Simulation summary

r²SCAN run on 4H-SiC, O substituting for C neighboring S substituting for C, 4H polytype, charge state 0, at the C site with 4 Si neighbors at 1.89 Å and the C site with 4 Si neighbors at 1.88–1.90 Å finished: Bader charge of Si (one atom 3.6 Å from the defect's centre) = 2.02 e, Bader charge of C (one atom 3.8 Å from the defect's centre) = -2.72 e, Bader charge of C (one atom 4.4 Å from the defect's centre) = -2.72 e, Bader charge of C (one atom 4.7 Å from the defect's centre) = -2.78 e
r2SCAN on r2SCAN+rVV10 geometries run on bare β-Si3N4 (10-10) surface, Si atom (bonded to 4 Cl) of intact adsorbed SiCl4, at a coverage of 0.76/nm² (remark: at best metastable, as a reacted form is lower) finished: Bader charge of Si (ground state) = 2.88 e
r2SCAN on r2SCAN+rVV10 geometries run on bare 2×2 adatom–rest-atom reconstructed (111) face of Si, surface Si atom (bonded to 3 Si, and to Cl of the adsorbate; 0.2 Å above the adsorbate-free surface's top heavy atom) beside reacted SiH2Cl2 (split into ClH2Si (on Si) and Cl (on Si)), at a coverage of 0.65/nm² (remark: the real surface's full reconstruction is left out; other products may be lower) finished: Bader charge of Si (ground state) = 0.72 e, Bader charge of Si (with the core hole, counting its charge) = -0.19 e
r2SCAN on r2SCAN+rVV10 geometries run on p(2×2) asymmetric-dimer phase of clean Si0.5Ge0.5(100), Si atom (in SiH3; bonded to 3 H, and to Ge of the surface) of reacted Si2H6 (split into SiH3 (on Si) and SiH3 (on Ge)), at a coverage of 0.82/nm² (remark: one random arrangement of the alloy; other products may be lower) finished: Bader charge of Si (ground state) = 2.08 e, Bader charge of Si (with the core hole, counting its charge) = 1.10 e, adsorbate's gain of Bader electrons with the core hole (which overstates the charge transfer) = 0.70